DFT results

amorphous HfSiO4, reaction Si-O + H2S → Si-SH + H-O of one molecule with one Si-O bond, at one 1.62 Å bond picked as typical, with the attacked Si bonded to 4 O, and the leaving O to 2 Si at an angle of 138° to the bond; r²SCAN+rVV10 (remark: this method missed its lab check on reaction energies; a learned potential made the glass; other bonds change too; the search is unsure in glasses with a metal); reaction energy (from the free gas and the empty glass, negative if favourable): 0.82 eV
ligand dissociation over Al-terminated Ni$_{2}$Al$_{3}$(10$\bar{1}$1) (*Ni(CH$_{3}$N(CH$_{3}$)CH$_{2}$C(CH$_{3}$)O) → *Ni + *CH$_{3}$N(CH$_{3}$)CH$_{2}$C(CH$_{3}$)O); r²SCAN+rVV10//rev-vdW-DF2 (remark: this method puts whole depositions too far uphill); reaction energy (each species adsorbed separately): -0.16 eV
H/Ge(110) surface, H-covered everywhere but the reaction site, reaction F* + H* → HF(g) (recombinative desorption) at two top atoms that face each other across a trough (Ge-F and Ge-H), 1.36 nm² surface cell; RPBE//r²SCAN+rVV10 (remark: not checked against measurements); reaction energy (to the separated products): 1.61 eV; reaction energy (to the adsorbed products, before desorption): 1.57 eV; desorption energy of the gaseous product: 0.04 eV
reaction CpH* → (Cp)* + H* on Mo/Si-terminated tetragonal MoSi2(110); RPBE//rev-vdW-DF2 (remark: not checked against measurements); reaction energy (each species adsorbed separately): 0.49 eV
the reaction SiH3OCH(CH3)2* → CH3CH(CH3)O* + SiH3* on Si/Ti-terminated C54-TiSi2(131) (axes a < b < c); RPBE//rev-vdW-DF2 (remark: not checked against measurements); reaction energy (each species adsorbed separately): -1.02 eV
CaMgSi$_{2}$O$_{6}$ in the amorphous state, reaction Ca-O + HF → Ca-F + H-O of one molecule with one Ca-O bond, one Ca–O bond (2.31 Å, chosen for a low saddle-point energy), Ca under attack 6-fold coordinated by O, leaving O shared by 1 Si and 2 Ca at 108° and 132° to the bond; r²SCAN on r²SCAN+rVV10 geometries (remark: the same calculation in r2SCAN+rVV10 missed its lab check on reaction energies; a learned potential made the glass; other bonds change too; the search is unsure in glasses with a metal; the molecule falls apart with no barrier; the attacked bond doesn't fully break); reaction energy (from the free gas and the empty glass, negative if favourable): -1.53 eV
Br-terminated Si(100)-(2×1) (one Br per dimer atom), etch step (*Si)2SiBr2 + H2O(g) → (*Si)SiBr2(OH) + *SiH (H2O breaking the Si-Si back bond; once the site has reacted with 1 Br2), 1.18 nm² surface cell; HSE06-D3(BJ)//r²SCAN+rVV10 with a ωB97M-V cluster correction (remark: not checked against measurements; includes the strain of a crowded layer; one ligand starts as a bridge to another atom; other bonds change too); reaction energy (from the separated reactants to the product): -1.62 eV
reaction Cu(CF3C(O)CC(CF3)O)(vtms)* → Cu(vtms)* + CF3C(O)CC(CF3)O* on Al/Cu-terminated θ-CuAl2(101), vtms: vinyltrimethylsilane, SiC5H12; rev-vdW-DF2 (remark: this method puts whole depositions too far uphill; a bond is so stretched that an adsorbate may be little more than its pieces); reaction energy (each species adsorbed separately): -0.70 eV
bare (0001) face of low quartz (SiO$_{2}$) terminated by siloxane groups, reaction MeOH → OMe* + H* (dissociative adsorption), 1.44 nm² supercell; RPBE//r²SCAN+rVV10 (remark: not checked against measurements); reaction energy (from the separated reactants to the product, at the best site found): -0.39 eV
the reaction Si3H8* → SiH3SiH2* + SiH3* on Si-terminated CoSi2(111) precovered with 0.7 iPr-dad per nm², 1.49 nm² cell, iPr-dad: 1,4-diisopropyl-1,4-diazabutadiene; optB88-vdW//rev-vdW-DF2 (remark: not checked against measurements); reaction energy (each species adsorbed separately): -1.30 eV
dissociation of adsorbed SiF into adsorbed F and Si on Ir(100); optB88-vdW//rev-vdW-DF2 (remark: not checked against measurements); reaction energy (each species adsorbed separately): 1.68 eV
reaction ZrCpCl3* + H* → ZrCpCl2* + HCl* on Si-terminated ZrSi2(021) (axes c < a < b); optB88-vdW//rev-vdW-DF2 (remark: this method puts whole depositions too far uphill); reaction energy (each species adsorbed separately): 1.06 eV